crystal & space group & functional & lowest plasma frequency of any direction [eV] & highest plasma frequency of any direction [eV] & plasma frequency along a [eV] & plasma frequency along b [eV] & plasma frequency along c [eV] & root-mean-square Fermi velocity [10⁵ m/s] \\
\hline
Fe5Ni4Si18 & I4/mmm, tetragonal & r²SCAN & 3.87 & 4.33 & 4.33 & 4.33 & 3.87 & 4.46 \\
TiPd3 & P6_3/mmc, hexagonal & GGA-PBEsol & 2.44 & 2.82 & 2.44 & 2.44 & 2.82 & 2.64 \\